- rhombohedral Pb3SSe4Sn2 (#160): DFT-r2SCAN (remark: doubtful: the gap is so narrow that the bands may be inverted) directionally averaged hole effective mass (harmonic mean) 0.088 m_e
- WZ AsGa, (10-10) face, 13.8 Å thin film: DFT-PBEsol specific surface energy 0.6 J/m²; vs experiment: AsGa (F-43m): surface energy = 0.76 J/m² (single crystal, (110) face, double cantilever beam)